r²SCAN+SOC run on orthorhombic NaClO4, mobile electrons finished: S (300 K, doping 1e+18 cm⁻³) = -430 μV/K, S (300 K, doping 1e+19 cm⁻³) = -237 μV/K, S (300 K, doping 1e+20 cm⁻³) = -82 μV/K
r²SCAN run on NiPt5 (Cmmm, #65) finished: root-mean-square displacement of Ni along one axis at 298 K = 0.080 Å, root-mean-square displacement of Pt along one axis at 298 K = 0.069 Å